DFT results

crystal & system & theory & remark & Ω_rel at q = 0 [Å^3] \\
\hline
cubic yttrium oxide & vanadium substitutional on yttrium, minimum-energy configuration at every charge state & r2SCAN meta-GGA & not checked against measurements & -12.3 \\